Computed values

atomic Cl adsorbed on Ru/Si-terminated RuSi(110) (CsCl structure), slab cell with a surface area of 0.97 nm² / rev-vdW-DF2 / WF at 1.0 per nm² 5.36 eV / average Bader charge per adsorbate at a coverage of 1.0 nm⁻² -0.49 e / WF at 3.1 per nm² 5.27 eV / average Bader charge per adsorbate at a coverage of 3.1 nm⁻² -0.52 e / WF at 4.1 per nm² 5.19 eV / average Bader charge per adsorbate at a coverage of 4.1 nm⁻² -0.53 e
layered hexagonal AlN alloyed with B (8.33% of the cation sublattice), flat layers imposed, wz (0001) in-plane lattice, ε<sub>∥</sub> = +1%, 1 SQS, Al<sub>44</sub>B<sub>4</sub>N<sub>48</sub> / r²SCAN+rVV10 / average volume per cation 18.61 Å³ / c/a lattice parameter ratio 1.454 / half the trace of the in-plane stress tensor (tensile positive) -19.5 GPa
wurtzite BeO, molybdenum at the beryllium position / r²SCAN with HSE06 band edges (remark: less sure for a partly filled d or f shell; the host's gap may be too narrow) / charge-state transition level (+1/0) referenced to the VBM 5.47 eV / charge-state transition level (+1/0) under the CBM 4.10 eV / charge-state transition level (0/-1) referenced to the VBM 6.87 eV / charge-state transition level (0/-1) under the CBM 2.69 eV
clean Ir(111), C atom (bonded to H and 2 C, and to Ir of the surface; one of 3 alike) of intact adsorbed pyridine, at a coverage of 0.98/nm² / r²SCAN ΔSCF on r²SCAN+rVV10 geometries (remark: not checked against measurements) / core-level C 1s binding-energy shift (relative to C bonded to H and 2 C in gaseous pyridine, 1.39 and 1.39 Å from its heavy neighbours, after adding the adsorbate-free surface's work function) -0.92 eV / initial-state part of the C 1s shift (relative to C bonded to H and 2 C in gaseous pyridine, 1.39 and 1.39 Å from its heavy neighbours, after adding the adsorbate-free surface's work function) 2.03 eV / final-state (screening) part of the C 1s shift (relative to C bonded to H and 2 C in gaseous pyridine, 1.39 and 1.39 Å from its heavy neighbours, after adding the adsorbate-free surface's work function) -2.95 eV